According to PBEsol on HSE06 geometries, a nearest-neighbor N_O–N_O pair in baddeleyite (zirconia) (charge +1, spin 1/2, on the O site with 3 Zr at a mean 2.09 Å and the O site with 3 Zr at a mean 2.09 Å, about C1 symmetry, nucleus: Zr with 5 O at 2.10 to 2.19 Å and 2 N at 2.11 to 2.21 Å, 2.11 Å from the atom with the most spin) has a quadrupolar coupling constant of ⁹¹Zr of -44.9 MHz and a site spin magnetisation (Voronoi-cell integration) of 0.005 electrons.

At the HSE level, a nearest-neighbor Ga_Hf–Y_Zr pair in HZO in Pc, No. 7 (polar orthorhombic phase, Hf and Zr in alternate (001) planes, charge -1, spin 1/2, about C1 symmetry, nucleus: Zr with 7 O at 2.00 to 2.30 Å, 3.15 Å from the atom with the most spin) (remark: this charge is never the stable one) shows a quadrupolar coupling constant of ⁹¹Zr of 43.6 MHz, an EFG asymmetry parameter η of 0.53, a site spin magnetisation (Voronoi-cell integration) of -0.004 electrons, an integrated s spin density inside the atomic PAW sphere of -0.001 electrons and a Nd↑ − Nd↓ in the atom's PAW sphere of -0.003 electrons.